Calculated properties

We ran rev-vdW-DF2 on r2SCAN+rVV10 geometries on the reaction Si-CH3 + H2O → Si-OH + CH4 of one molecule with one Si-CH3 bond in porous carbon-doped oxide (SiCOH) with a methyl-to-silicon ratio of 2:3 (Si27C18O45H54 supercell) (lowest identified by screening such bonds) (remark: the same calculation in r2SCAN+rVV10 missed its lab check on reaction energies; the glass is a bond-switching model) and found that its E(reacted glass) + E(gas-phase by-product) − E(pristine glass) − E(gas-phase reactant) is -1.17 eV. We ran optB88-vdW//rev-vdW-DF2 on the reaction Al(acac)(CH3)2* → Al(CH3)2* + acac* on Mo(321) (acac: acetylacetonate) (remark: this method puts whole depositions too far uphill) and found that its energy of reaction with all species adsorbed separately is 0.08 eV. We ran rev-vdW-DF2//r2SCAN+rVV10 on the reaction RuO4 → RuO3* + O* at a full inhibitor layer of 1-hexyne (bound by BuCCH → C6H9* + ½ H2; 6.1 per nm²), less one molecule per cell, on bare Cu(111) slab (1.48 nm² supercell) (remark: not checked against measurements) and found that its final-state energy with products adsorbed, relative to reactants at infinite separation is -2.26 eV. We ran optB88-vdW//rev-vdW-DF2 on surface decomposition of SiHBr* to SiBr* + H* on the Si termination of NbSi2(10-12) (remark: not checked against measurements) and found that its energy of reaction with all species adsorbed separately is -0.45 eV. When the reaction O-H* + MoCp2H2 → O-MoH(C5H5)2* + H2 (MoCp2H2 = bis(cyclopentadienyl)dihydridomolybdenum) on methylated amorphous SiO2 (a model of SiOCH), with 2.8 Si-CH3 and 1.4 OH per nm² (1.45 nm² cell) is calculated with r2SCAN+rVV10 (remark: not checked against measurements; one patch of a glass that a learned potential made; the slab may have a lower form), the final-state energy with products adsorbed, relative to reactants at infinite separation is -0.59 eV, the reaction energy to the fully separated products, referenced to the separated reactants is -0.52 eV and the energy of desorption of the volatile product is 0.07 eV. We ran RPBE//rev-vdW-DF2 on *NiF → *Ni + *F on the mixed Ni/Si-terminated NiSi(111) surface (remark: this method puts whole depositions too far uphill; a bond is so stretched that an adsorbate may be little more than its pieces) and found that its energy of reaction with all species adsorbed separately is -1.00 eV. We ran RPBE//r2SCAN+rVV10 on the reaction Cl* + H* → HCl(g) (recombinative desorption) at neighbouring atoms of two dimers in one row (Si-Cl and C-H) on H/Si(001)-(2×1), H-covered everywhere but the reaction site (2.36 nm² surface cell) (remark: not checked against measurements; other bonds change too; the surface rearranged as it relaxed) and found that its reaction energy to the separated products is 3.16 eV, its energy change of reaction up to the adsorbed products is 3.21 eV and its energy required to desorb the gaseous product is -0.05 eV. We ran optB88-vdW//rev-vdW-DF2 on the reaction AlH(CH3)2Cl* + Ti(CH3)Cl2* → Al(CH3)2Cl* + TiH(CH3)Cl2* on the Al-terminated Al3Ti(110) surface (remark: this method puts whole depositions too far uphill; an adsorbate has partly split) and found that its energy of reaction with all species adsorbed separately is -0.24 eV. We ran rev-vdW-DF2 on the elementary step CHOH* + * → HCO* + H* on Rh(111) (remark: not checked against measurements) and found that its energy of reaction with all species adsorbed separately is -0.52 eV. We ran RPBE//rev-vdW-DF2 on the reaction cyclo[CH(SiI)CHCHCHCH]* → (Cp)* + SiI* on Sc/Si-terminated ScSi(010) (axes c < a < b) (remark: not checked against measurements; the program warned about an electronic state) and found that its energy of reaction with all species adsorbed separately is -1.69 eV. When the reaction W((CH3)3CN)(N(CH3)2)2* → W((CH3)3CN)(N(CH3)2)* + N(CH3)2* on Si-terminated tetragonal WSi2(112) is calculated with optB88-vdW//rev-vdW-DF2 (remark: this method puts whole depositions too far uphill), the energy of reaction with all species adsorbed separately is -0.61 eV. We ran rev-vdW-DF2 on NH2NH* dissociation into NH2* and NH* on Ir(211) (remark: not checked against measurements) and found that its energy of reaction with all species adsorbed separately is -1.78 eV. When the ligand transfer F* + Si(CH3)4 → CH3* + SiF(CH3)3, which hands CH3 to a top Mg atom (originally bonded to 5 F) on MgF2(110) facet (1.58 nm² surface cell) is calculated with ωB97M-V//r2SCAN+rVV10 (remark: not checked against measurements; the ligand ends on another atom), the energy of the separated products relative to the separated reactants is 1.34 eV and the E_des(product) is 0.45 eV. When the reaction N-H* + SiMe3(NMe2) → N-SiMe3* + HNMe2 (SiMe3(NMe2) = (dimethylamino)trimethylsilane) on Si(100)-(2×1), with one NH2 and one H on each dimer, and every NH2 on the same side of the row (1.18 nm² cell) is calculated with r2SCAN+rVV10 (remark: not checked against measurements), the final-state energy with products adsorbed, relative to reactants at infinite separation is -0.75 eV, the reaction energy to the fully separated products, referenced to the separated reactants is -0.34 eV and the energy of desorption of the volatile product is 0.40 eV. We ran RPBE//rev-vdW-DF2 on the elementary step AlH(CH3)2* + TiF4* → AlH(CH3)2F* + TiF3* on the Al-terminated (110) surface of γ-TiAl (remark: this method puts whole depositions too far uphill; may include the slab's own magnetism) and found that its energy of reaction with all species adsorbed separately is 0.19 eV. We ran RPBE//rev-vdW-DF2 on the reaction MoO2Cl2* + SiH3* → MoO2Cl* + SiH3Cl* on Si-terminated hexagonal MoSi2(10-11) (remark: this method puts whole depositions too far uphill) and found that its energy of reaction with all species adsorbed separately is 0.12 eV. We ran rev-vdW-DF2//r2SCAN+rVV10 on the reaction [C6H6N]* + HfCl4 → Cl* + [C6H6N]HfCl3 at a full inhibitor layer of aniline (bound by aniline + OH* → C6H6N* + H2O; 2.7 per nm²) on a-MoO3 surface (4.1 OH nm⁻²) representing the native oxide of molybdenum (1.46 nm² supercell) (remark: not checked against measurements; one patch of a glass that a learned potential made) and found that its reaction energy to the fully separated products, referenced to the separated reactants is 0.58 eV. When the reaction S (adatom) + Si (top layer) → S (top layer) + Si (adatom) (an adatom's exchange into the top layer) on clean silicon (001) 2×1 surface under an equibiaxial in-plane strain of +1.5% (2.44 nm² surface cell) is calculated with RPBE//r2SCAN+rVV10 (remark: not checked against measurements; a bare dimer is flat rather than buckled in some state; on this stretched face a flat dimer may be lower), the Δ_rE is 1.05 eV and the ΔE_r to the product at the lowest-energy site found is 0.99 eV. We ran rev-vdW-DF2 on the reaction CH2CHC* → CHCHC* + H* on Mo/N-terminated β-Mo2N(001) (remark: not checked against measurements; the program warned about an electronic state) and found that its energy of reaction with all species adsorbed separately is 0.76 eV. When the reaction Hf(NMe2)4 → C8H23HfN4* + H* (by C-H scission; Hf(NMe2)4 = tetrakis(dimethylamido)hafnium) on clean (110) surface of NiAl (0.92 nm² supercell) is calculated with RPBE//r2SCAN+rVV10 (remark: not checked against measurements), the energy change from isolated reactants to adsorbed products, surface annealed is 1.08 eV. We ran r2SCAN+rVV10 on the etch step *Al + *OH + HBr(g) → *Al-Br + H2O(g) (HBr turning OH into H2O) on hydroxylated α-Al2O3(1-102), with 4.1 terminal OH and 4.1 bridging OH per nm² (1.22 nm² surface cell) (remark: not checked against measurements) and found that its energy of the separated products relative to the separated reactants is -0.06 eV, its best-site net reaction energy including product desorption, relative to the separated reactants is -0.38 eV and its reaction energy from the separated reactants to the adsorbed products, before desorption is -1.65 eV. We ran rev-vdW-DF2//r2SCAN+rVV10 on the reaction Hf(NO3)4 → HfN4O12* (with its ring open) at a full inhibitor layer of acetylacetone (enol) (bound by Hacac → C5H7O2* + ½ H2; 2.5 per nm²) on bare Ru(0001) slab (1.57 nm² supercell) (remark: not checked against measurements; the inhibitors move aside, over an unknown barrier) and found that its final-state energy with products adsorbed, relative to reactants at infinite separation is -3.27 eV. We ran r2SCAN+rVV10 on the etch step (*Ge)(*Si)SiCl2 + Cl(g) → (*Si)SiCl3 + *Ge• (Cl• breaking the Si-Ge back bond, from the Si side; once the site has reacted with 1 Cl2) on Si0.5Ge0.5(100)-(2×1) with one Cl per dimer atom (1.22 nm² surface cell) (remark: not checked against measurements; includes the strain of a crowded layer; its electronic state is in doubt; one random arrangement of the alloy; without the halogen atom's spin-orbit coupling) and found that its E(product) − E(separated reactants) is -2.42 eV. When the reaction Cl* + H* → HCl(g) (recombinative desorption) at neighbouring atoms of two dimers in one row (Si-Cl and Si-H) on (2×1)-reconstructed Si(001) with one substitutional As opposite the first atom in the same dimer and H coverage outside the active site (As without H, 2.36 nm² supercell) is calculated with rev-vdW-DF2//r2SCAN+rVV10 (remark: not checked against measurements), the reaction energy to the separated products is 3.14 eV. When the reaction Sc(acac)3* + H* → Sc(acac)2* + Hacac* on Al/Sc-terminated Al3Sc(111) (Hacac: acetylacetone (enol), acac: acetylacetonate) is calculated with optB88-vdW//rev-vdW-DF2 (remark: this method puts whole depositions too far uphill), the energy of reaction with all species adsorbed separately is 1.29 eV. We ran rev-vdW-DF2 on the reaction IrCl(CO)3* + AlI2* → Ir(CO)3* + AlClI2* on the Al/Ir-terminated IrAl(110) surface (remark: this method puts whole depositions too far uphill) and found that its energy of reaction with all species adsorbed separately is -1.37 eV. We ran optB88-vdW//rev-vdW-DF2 on SiH2OCH(CH3)2* → CH3CH(CH3)O* + SiH2* on Si-terminated C54-TiSi2(111) (remark: not checked against measurements) and found that its energy of reaction with all species adsorbed separately is 0.22 eV. When the reaction [C5H7O2]* + Mo(NMe2)4 → NMe2* + [C5H7O2]Mo(NMe2)3* (Mo(NMe2)4 = tetrakis(dimethylamido)molybdenum) at a full inhibitor layer of acetylacetone (enol) (bound by Hacac → C5H7O2* + ½ H2; 2.7 per nm²), less one molecule per cell, on bare W(110) (1.48 nm² cell) is calculated with r2SCAN+rVV10 (remark: not checked against measurements), the final-state energy with products adsorbed, relative to reactants at infinite separation is -0.51 eV. When the reaction Si-CH3 + NH3 → Si-NH2 + CH4 of one molecule with one Si-CH3 bond in a-SiC:H with 42 at.% H (modeled as Si40C44H60) (one scissile bond of 1.85 Å picked for a low-energy TS, attacked Si centre bearing 4 C, departing C bearing 3 H and 1 Si at 105°, 111° and 116° to the scissile bond) is calculated with rev-vdW-DF2 on r2SCAN+rVV10 geometries (remark: the same calculation in r2SCAN+rVV10 missed its lab check on reaction energies; the glass is a bond-switching model), the E(reacted glass) + E(gas-phase by-product) − E(pristine glass) − E(gas-phase reactant) is -0.77 eV. We ran r2SCAN+rVV10 on the reaction [C4H9O3P]H* + HfCp(NMe2)3 → [C4H9O3P]Hf(C5H5)(NMe2)2* + HNMe2 (HfCp(NMe2)3 = (cyclopentadienyl)tris(dimethylamido)hafnium) at a full inhibitor layer of butylphosphonic acid (bound by BuPO3H2 + OH* → PC4H10O3* + H2O; 3.3 per nm²), less one molecule per cell, on non-crystalline HfO2 with 6.7 surface OH groups per square nanometer (1.19 nm² supercell) (remark: not checked against measurements; one patch of a glass that a learned potential made) and found that its final-state energy with products adsorbed, relative to reactants at infinite separation is -1.31 eV and its reaction energy to the fully separated products, referenced to the separated reactants is -1.15 eV. We ran optB88-vdW//rev-vdW-DF2 on the decomposition of adsorbed Al(acac)Cl into adsorbed AlCl and adsorbed acetylacetonate on RhAl(110) with Al/Rh termination (acac: acetylacetonate) (remark: this method puts whole depositions too far uphill) and found that its energy of reaction with all species adsorbed separately is 0.96 eV. We ran PBE0-D3(BJ) on r2SCAN+rVV10 geometries on the reaction Si-Si + HF → Si-F + H-Si of one molecule with one Si-Si bond in SiOₓ (amorphous, x = 1.5, cell formula Si44O66) (attack at Si bearing 2 O and 2 Si, leaving Si bearing 2 O and 2 Si at 101°, 111° and 122° to the reacting bond, one 2.33 Å bond chosen for low transition-state energy) (remark: the same calculation in r2SCAN+rVV10 missed its lab check on reaction energies; the glass is a bond-switching model) and found that its overall reaction energy from the free gas molecule and guest-free glass to the product (negative if downhill) is -0.75 eV.